First-principles data

r2SCAN+rVV10 gives a free-standing (101) film of 8 cation layers cut from polar orthorhombic (Pca21) ZrO2 (polar axis c, with 1 × (F⁻ added on the positive face and H⁺ added on the negative face) per 37 Å² cell) (remark: not checked against measurements) a surface stress along the cell's 5.06 Å edge (positive if tensile) of 0.79 N/m, a surface stress perpendicular to the cell's 5.06 Å edge (positive if tensile) of 5.11 N/m and a magnitude of the shear surface stress along the cell's 5.06 Å edge of 1.30 N/m.